We ran HISS on the orthorhombic NaBi$_{3}$O$_{4}$Br$_{2}$ (110) surface (Amm2) (3.9 Å thick) and found that its EA is 2.67 eV. We ran rVV10 on a sheet of β-TeI (C2/m) (2 layers) and found that its EA is 5.11 eV. When the monoclinic Pb$_{3}$SnS$_{4}$ (010) surface (C2/m) (4.1 Å thick) is calculated with HSE06 hybrid DFT, the EA is 2.93 eV. When a sheet of ZrPtSe2Te2 (Cm) (2 layers) is calculated with DFT-LDA (remark: doubtful), the EA is 5.10 eV. We ran r2SCAN meta-GGA on the hexagonal KPbP (11$\bar{2}$0) surface (P6$_{3}$mc) (8.3 Å thick) and found that its EA is 2.73 eV. We ran vdW-DF3-opt2 on a free-standing 2D crystal of monoclinic ZrPt$_{2}$S$_{6}$ (C2/m) (1 ML) and found that its EA is 4.99 eV. We ran DFT (PBEsol) on the trigonal YInSnBr$_{6}$ (11$\bar{2}$0) surface (P312) (14.8 Å thick) and found that its EA is 3.29 eV. When the monoclinic TeSe$_{5}$ (100) surface (C2) (15.8 Å thick) is calculated with DFT-LDA, the EA is 5.32 eV. We ran DFT (PBEsol) on a neutral Ti-site vacancy in a sheet of ZrTi$_{2}$SnSe$_{8}$ (24 atoms/cell) (remark: doubtful: this method may have relaxed the cell to another structure than the given one) and found that its EA is 5.72 eV. We ran DFT (PBEsol) on the tetragonal AgCd$_{2}$GaSe$_{4}$ (100) surface (I$\bar{4}$2m) (6.0 Å thick) and found that its EA is 4.47 eV. We ran HSEsol on a free-standing 2D crystal of rhombohedral InSbO$_{3}$ (R$\bar{3}$) (2 ML) and found that its EA is 2.00 eV. We ran DFT-LDA on the orthorhombic Al$_{2}$BiSbO$_{8}$ (010) surface (Cmmm) (9.8 Å thick) and found that its EA is 7.12 eV. We ran DFT (PBEsol) on a film with its surfaces parallel to the (001) planes of ScSe$_{2}$ (approximately 10 Å thick, with S on the outermost Se sites) and found that its EA is 4.51 eV. We ran DFT (PBEsol) on a film with its surfaces parallel to the (010) planes of MgCdS$_{2}$ (approximately 13 Å thick, with Zn on the outermost Mg sites) and found that its EA is 5.18 eV. When the tetragonal BaCa$_{3}$Se$_{4}$ (110) surface (P4/mmm) (12.2 Å thick) is calculated with HSEsol, the EA is 2.08 eV. When the orthorhombic AgTlS (010) surface (Pnma) (6.5 Å thick) is calculated with DFT-LDA, the EA is 4.32 eV. We ran HISS+SOC on the orthorhombic calcium stannate (100) surface (11.4 Å thick) and found that its EA is 3.84 eV. We ran sX-LDA on the hexagonal Sr$_{2}$Au$_{2}$PAs (11$\bar{2}$0) surface (P$\bar{6}$m2) (8.8 Å thick) and found that its EA is 3.27 eV. When a free-standing 2D crystal of monoclinic USbAsO$_{6}$ (Cm) (1 ML) is calculated with r2SCAN+D3(BJ)-ATM (remark: doubtful), the EA is 4.17 eV. We ran DFT (PBEsol) on the (10-10) surface of Ga3Al2SbN3As3 (P31m) (10.3 Å film) and found that its EA is 4.21 eV. When the orthorhombic ScGa$_{2}$N$_{3}$ (110) surface (Cmc2$_{1}$) (9.7 Å thick) is calculated with HSE06 hybrid DFT, the EA is 2.14 eV. When a sheet of Sb4SeTe5 is calculated with r2SCAN+rVV10, the EA is 4.25 eV. When the orthorhombic GdTiO$_{3}$ (100) surface (5.6 Å thick) is calculated with PBEsol+U+SOC (remark: doubtful), the EA is 3.17 eV. We ran HSE06 hybrid DFT on the trigonal CdCo$_{2}$F$_{6}$ (10$\bar{1}$0) surface (P$\bar{3}$1m) (17.9 Å thick) (remark: doubtful: the cells may be in different spin or electronic states, so their differences needn't come from the stated change) and found that its EA is 2.95 eV. When a free-standing 2D crystal of rhombohedral Nb$_{2}$Mo$_{2}$O$_{11}$ (R$\bar{3}$m) (1 ML) is calculated with DFT (PBEsol), the EA is 6.47 eV. We ran HSE12 on the orthorhombic Sc$_{3}$InN$_{4}$ (010) surface (Pmmn) (11.3 Å thick) and found that its EA is 2.36 eV. We ran HISS on a sheet of InGeS3 (P-31m) (4 layers) and found that its EA is 4.46 eV. When the (010) surface of Ag2GeTe3 (Cmc21) (7.6 Å film) is calculated with r2SCAN meta-GGA, the EA is 4.36 eV. When the trigonal InBSb$_{2}$ (11$\bar{2}$0) surface (P3m1) (6.1 Å thick) is calculated with HSE06 hybrid DFT (remark: doubtful: this k-mesh is coarse for a metal), the EA is 3.72 eV. When a neutral Mn vacancy in a sheet of Ca2MnI6 (36-atom cell) is calculated with HISS, the EA is 7.23 eV. We ran r2SCAN meta-GGA on the monoclinic Sr$_{5}$N$_{2}$Se$_{2}$ (100) surface (C2/m) (11.5 Å thick) and found that its EA is 2.17 eV. We ran HSE06 hybrid DFT on the monoclinic In$_{2}$Ga$_{3}$P$_{4}$As (010) surface (Cm) (4.0 Å thick) and found that its EA is 3.39 eV.